RPBE on r²SCAN geometries run on RuAl (Pm-3m), K migration by the vacancy mechanism, on Ru's site, paired with a vacancy of Ru, rich limits set by the pure elements or spontaneous vacancies, ignoring other compounds (remark: the same calculation in r2SCAN missed its lab check; may not be converged with the cell's size; an upper bound; diffusion in real samples may be far faster) finished: activation energy of diffusion with equilibrium vacancies, Ru-rich = 3.28 eV, activation energy of diffusion with equilibrium vacancies, Al-rich = 2.01 eV
r²SCAN run on AlOs (Pm-3m, no. 221), vacancy-assisted cobalt migration, on Os's site, paired with a vacancy of Os, rich limits set by the pure elements or spontaneous vacancies, ignoring other compounds (remark: this method missed its lab check; an upper bound; diffusion in real samples may be far faster) finished: activation energy of diffusion with equilibrium vacancies, Os-rich = 4.18 eV, activation energy of diffusion with equilibrium vacancies, Al-rich = 3.29 eV
PBEsol on r²SCAN geometries run on ScAl (Pm-3m), In migration by the vacancy mechanism, on Al's site, paired with a vacancy of Al, rich limits set by the pure elements or spontaneous vacancies, ignoring other compounds (remark: the same calculation in r2SCAN missed its lab check; an upper bound; diffusion in real samples may be far faster) finished: activation energy of diffusion with equilibrium vacancies, Sc-rich = 3.10 eV, activation energy of diffusion with equilibrium vacancies, Al-rich = 4.04 eV
r²SCAN run on HfN (Fm-3m), Be migration by the vacancy mechanism, on Hf's site, paired with a vacancy of Hf, rich limits set by the pure elements or spontaneous vacancies, ignoring other compounds (remark: this method missed its lab check; diffusion in real samples may be far faster) finished: activation energy of diffusion with equilibrium vacancies, Hf-rich = 4.09 eV, activation energy of diffusion with equilibrium vacancies, N-rich = 3.20 eV
RPBE on r²SCAN geometries run on VN (P-6m2, no. 187), vacancy-assisted zirconium migration, on V's site, paired with a vacancy of V, rich limits set by the pure elements or spontaneous vacancies, ignoring other compounds (remark: the same calculation in r2SCAN missed its lab check; a structure wasn't relaxed in its final electronic state; diffusion in real samples may be far faster) finished: activation energy of diffusion with equilibrium vacancies, V-rich = 5.81 eV, activation energy of diffusion with equilibrium vacancies, N-rich = 3.87 eV
RPBE on r²SCAN geometries run on RuSi (Pm-3m, no. 221), vacancy-assisted palladium migration, on Si's site, paired with a vacancy of Si, rich limits set by the pure elements or spontaneous vacancies, ignoring other compounds (remark: the same calculation in r2SCAN missed its lab check; may not be converged with the cell's size; diffusion in real samples may be far faster) finished: activation energy of diffusion with equilibrium vacancies, Ru-rich = 2.88 eV, activation energy of diffusion with equilibrium vacancies, Si-rich = 3.35 eV
RPBE on r²SCAN geometries run on TiSi2 (Cmcm), Ca migration by the vacancy mechanism, on Si's site, paired with a vacancy of Si, axes a < c < b, rich limits set by the pure elements or spontaneous vacancies, ignoring other compounds (remark: the same calculation in r2SCAN missed its lab check; diffusion in real samples may be far faster) finished: activation energy of diffusion with equilibrium vacancies, Ti-rich = 0.39 eV, activation energy of diffusion with equilibrium vacancies, Si-rich = 1.08 eV